Simulation summary

monoclinic Mo₆ZrRb₈O₂₄ (C2/m) / r2SCAN shifted to the HSE06 gap / absorption threshold for vertical transitions at α = 1 μm⁻¹: 5.48 eV / calculated absorption onset relative to the band gap: 0.01 eV / absorption threshold for vertical transitions at α = 10 μm⁻¹: 5.79 eV / direct contribution to the absorption coefficient at 589 nm: 0.00 per μm / ideal solar cell efficiency η (thickness L = 0.5 μm, direct absorption): 0.0 %
trigonal UBaNaCl₆ (P3̄1c) / r2SCAN+U shifted to the HSE06 gap / absorption threshold for vertical transitions at α = 1 μm⁻¹: 3.38 eV / calculated absorption onset relative to the band gap: 0.03 eV / absorption threshold for vertical transitions at α = 10 μm⁻¹: 3.71 eV / direct contribution to the absorption coefficient at 589 nm: 0.00 per μm / ideal solar cell efficiency η (thickness L = 0.5 μm, direct absorption): 1.8 %
triclinic Sb₄O₇ (P1̄) / r2SCAN shifted to the HSE06 gap / absorption threshold for vertical transitions at α = 1 μm⁻¹: 3.89 eV / calculated absorption onset relative to the band gap: 0.15 eV / absorption threshold for vertical transitions at α = 10 μm⁻¹: 4.23 eV / direct contribution to the absorption coefficient at 589 nm: 0.00 per μm / ideal solar cell efficiency η (thickness L = 0.5 μm, direct absorption): 0.1 %
orthorhombic BiGaSe₃O₉ (P2₁2₁2₁) / r2SCAN shifted to the HSE06 gap + SOC / absorption threshold for vertical transitions at α = 1 μm⁻¹: 4.49 eV / calculated absorption onset relative to the band gap: 0.02 eV / absorption threshold for vertical transitions at α = 10 μm⁻¹: 4.63 eV / direct contribution to the absorption coefficient at 589 nm: 0.00 per μm / ideal solar cell efficiency η (thickness L = 0.5 μm, direct absorption): 0.0 %
monoclinic VMgF₆ (C2) / r2SCAN+U shifted to the HSE06 gap / absorption threshold for vertical transitions at α = 1 μm⁻¹: 3.47 eV / calculated absorption onset relative to the band gap: 0.24 eV / absorption threshold for vertical transitions at α = 10 μm⁻¹: 5.99 eV / direct contribution to the absorption coefficient at 589 nm: 0.00 per μm / ideal solar cell efficiency η (thickness L = 0.5 μm, direct absorption): 1.0 %
monoclinic Na₂PSeS₂ (C2/m) / r2SCAN shifted to the HSE06 gap / absorption threshold for vertical transitions at α = 1 μm⁻¹: 4.07 eV / calculated absorption onset relative to the band gap: 0.52 eV / absorption threshold for vertical transitions at α = 10 μm⁻¹: 4.32 eV / direct contribution to the absorption coefficient at 589 nm: 0.00 per μm / ideal solar cell efficiency η (thickness L = 0.5 μm, direct absorption): 0.0 %
ErAl3(BO3)4 (R32) / r2SCAN shifted to the HSE06 gap (remark: 4f levels left out) / absorption threshold for vertical transitions at α = 1 μm⁻¹: 7.65 eV / calculated absorption onset relative to the band gap: 0.07 eV / absorption threshold for vertical transitions at α = 10 μm⁻¹: 8.31 eV / direct contribution to the absorption coefficient at 589 nm: 0.00 per μm / ideal solar cell efficiency η (thickness L = 0.5 μm, direct absorption): 0.0 %
monoclinic PuLiCsCl₅ (C2/c) / r2SCAN+rVV10 shifted to the HSE06 gap / absorption threshold for vertical transitions at α = 1 μm⁻¹: 3.54 eV / calculated absorption onset relative to the band gap: 0.10 eV / absorption threshold for vertical transitions at α = 10 μm⁻¹: 6.15 eV / direct contribution to the absorption coefficient at 589 nm: 0.00 per μm / ideal solar cell efficiency η (thickness L = 0.5 μm, direct absorption): 0.8 %